Calculated properties

## TaSi7C8 (R3m), N substituting for C (site 7 of 8), 12.5% N
r2SCAN results
lattice parameter a: 3.082 Å
unit-cell parameter c: 64.68 Å
atomic volume change ΔΩ/Ω_0: 2.428 %

## PdNiIn4 (Fmmm)
r2SCAN results
density of states within about 0.4 eV of the Fermi energy: 0.426 states/eV per atom

## PtCuAl6 (Pmmm), Zn replacing Al (ZnAl) (site 1 of 3), on 1 of 24 sublattice sites
r2SCAN results
remark: doubtful
energy of substitution: 0.30 eV

## Rb2TeCl2Br4 (I4/m)
PBEsol results
lattice parameter a: 7.509 Å
unit-cell parameter c: 10.47 Å

## Sr5Au2Ga (Fmmm), Cd replacing Ga (CdGa), on 1 of 4 sublattice sites
rev-vdW-DF2 results
remark: doubtful: it includes the strain energy of another functional's geometry
energy of substitution: 0.08 eV

## Pb3Hg3SeTeS4 (Cm)
PBEsol results
remark: doubtful
directional harmonic mean hole mass ⟨1/m_h*⟩⁻¹: 0.670 mₑ

## HgZnSeTe (P-4m2), Cd replacing Zn (CdZn) (next to 4 Te), on 1 of 8 sublattice sites
r²SCAN0+SOC results
calculated maximum gap around the Fermi energy: 1.370 eV
calculated gap between the highest occupied and lowest unoccupied levels: 1.370 eV

## Co2Al5 (P63/mmc), Ga substituting for Al (next to 10 Al and 3 Co), 1 in 20
vdW-DF-cx results
density of states within about 0.4 eV of the Fermi energy: 0.282 states/eV per atom

## Hf2Pt2S3Se5 (Cm), two-dimensional (2D) nanosheet, 1-layer-thick film
LDA results
remark: doubtful
CBM depth below vacuum: 5.15 eV

## TlCuSe (P4/nmm), neutral Se monovacancy (VSe), 24-site supercell, all Δμ = 0 relative to the elemental phases
rev-vdW-DF2 results
E_f: 1.60 eV

## Heusler CeAg2In
TASK results
density of states within about 0.4 eV of the Fermi energy: 0.766 states/eV per atom
DOS spin polarization near E_F: 51.45 %
maximum local spin moment: 0.899 μB
observed: ordered moment 0.95 μB (L21 Heusler, for Ce, 2 K, neutron diffraction)

## VGeO4 (I41md), (110) slab, d_slab = 4.4 Å
PBEsol results
magnetic moment: 0.16 μB/atom

## V3W2Mo3 (Immm), (100) slab, d_slab = 6.1 Å
r²SCAN+SOC results
WF: 4.09 eV

## NaInSe2 (R-3m), Hg replacing In (HgIn), on 1 of 7 sublattice sites
LDA results
remark: doubtful: the moment doesn't fit the electron count, so bands are partly filled on this k-mesh
total spin moment per cell: 0.631 μB
maximum local spin moment: 0.070 μB

## Ge15Si (P1), neutral Ge monovacancy (VGe) (site 11 of 15), 32-atom supercell, Ge-rich conditions
r²SCAN+rVV10 results
remark: doubtful
E_f: 2.60 eV

## KTlCu2Cl4 (I222), (010) slab, d_slab = 7.4 Å
r2SCAN results
remark: doubtful: the cells may differ in a second way, such as a distortion that only some of them made, so their differences needn't come from the stated change
ionisation energy: 6.09 eV

## Hf4NbS10 (C2/m), two-dimensional (2D) nanosheet, 1-layer-thick film
r²SCAN+D3(BJ) results
mean nearest-neighbour distance: 2.520 Å
separation of the outermost nuclei along the surface normal: 2.966 Å
lattice parameter a: 3.579 Å
unit cell dimension b: 31.09 Å

## Sn8Ge3Si5 (Pm), Bi substituting for Sn (site 7 of 8), 1 in 16
vdW-DF2 results
remark: doubtful: it includes the strain energy of another functional's geometry
energy of substitution: 0.51 eV

## Ti4AlSiC2 (P-6m2), (11-20) slab, d_slab = 7.6 Å
HSE06 results
density of states within about 0.2 eV of the Fermi energy: 0.364 states/eV per atom

## zincblende cadmium telluride (F-43m), Re replacing Cd (ReCd), on 1 of 16 sublattice sites
r2SCAN results
energy of substitution: 4.74 eV

## Ti5Ge3 (P63/mcm), Al replacing Ge (AlGe), on 1 of 12 sublattice sites
r2SCAN results
lattice parameter a: 7.557 Å
unit-cell parameter c: 5.202 Å
average distance from the dopant site to its 11 nearest neighbors: 2.764 Å
atomic volume change ΔΩ/Ω_0: 0.392 %

## MgAu4CuAl2 (R-3m)
PBEsol results
density of states within about 0.2 eV of the Fermi energy: 0.267 states/eV per atom

## Sr2FeO3 (Immm), (001) slab, d_slab = 12.4 Å
r²SCAN+rVV10 results
magnetic moment: 0.63 μB/atom

## BaAu4Bi (F-43m), Ag replacing Au (AgAu), on 1 of 16 sublattice sites
HSE06 results
energy of substitution: 0.09 eV